First-principles data

When Mn2Cr6Co (Immm) is calculated with PBEsol+DMFT, the maximum PM-phase persistent d-shell moment is 0.829 Bohr magnetons, the largest instantaneous d-shell magnetic moment is 1.991 Bohr magnetons and the ratio of the quasiparticle effective mass to the band mass is 1.665.

We ran PBEsol+DMFT on LaY₂Mn₄Sn₄ (Immm) and found that its maximum PM-phase persistent d-shell moment is 3.656 Bohr magnetons and its largest instantaneous d-shell magnetic moment is 3.769 Bohr magnetons.

When Ta replacing Hf (next to 6 Fe, 6 Hf and 2 Rh) in Hf₆Fe₅Rh (C2/m) (1 in 12) is calculated with PBEsol+DMFT, the maximum PM-phase persistent d-shell moment is 0.412 Bohr magnetons and the largest instantaneous d-shell magnetic moment is 1.705 Bohr magnetons.

We ran PBEsol+DMFT on BaMnCO₃F₂ (P6₃/m) and found that its maximum PM-phase persistent d-shell moment is 4.879 Bohr magnetons and its largest instantaneous d-shell magnetic moment is 4.891 Bohr magnetons.

We ran PBEsol+DMFT on a (110) film of MnFe₂Ge (about 8 Å thick, with Ru for the outermost Fe) and found that its maximum PM-phase persistent d-shell moment is 1.902 Bohr magnetons and its largest instantaneous d-shell magnetic moment is 2.679 Bohr magnetons.

When a sheet of Ni2SnTe2 (P63/mmc) (3 layers) is calculated with PBEsol+DMFT, the maximum PM-phase persistent d-shell moment is 0.073 Bohr magnetons, the largest instantaneous d-shell magnetic moment is 0.989 Bohr magnetons and the ratio of the quasiparticle effective mass to the band mass is 1.184.

We ran PBEsol+DMFT on VSnO₄ (I4₁md) and found that its maximum PM-phase persistent d-shell moment is 1.001 Bohr magnetons and its largest instantaneous d-shell magnetic moment is 1.528 Bohr magnetons.

We ran PBEsol+DMFT on Fe₂Zr₃Si₄ (C2/m) and found that its maximum PM-phase persistent d-shell moment is 0.280 Bohr magnetons, its largest instantaneous d-shell magnetic moment is 1.700 Bohr magnetons and its ratio of the quasiparticle effective mass to the band mass is 1.244.

We ran PBEsol+DMFT on a neutral K vacancy (6-fold site) in K3Mn2O8 (R-3m) (26-atom cell) and found that its maximum PM-phase persistent d-shell moment is 0.530 Bohr magnetons and its largest instantaneous d-shell magnetic moment is 1.802 Bohr magnetons.

We ran PBEsol+DMFT on K₂LiCrF₆ (Fm3̄m) and found that its maximum PM-phase persistent d-shell moment is 2.931 Bohr magnetons and its largest instantaneous d-shell magnetic moment is 3.014 Bohr magnetons.

When the (1 1 0) facet of Mn₂AlSi (P4/mmm) (8.1 Å film) is calculated with PBEsol+DMFT, the maximum PM-phase persistent d-shell moment is 2.620 Bohr magnetons and the largest instantaneous d-shell magnetic moment is 3.009 Bohr magnetons.

When the (1 0 1) facet of BaFe₂Si₂ (I4/mmm) (7.6 Å film) is calculated with PBEsol+DMFT (remark: doubtful: the result may owe much to the strain of another method's geometry), the maximum PM-phase persistent d-shell moment is 1.810 Bohr magnetons and the largest instantaneous d-shell magnetic moment is 2.258 Bohr magnetons.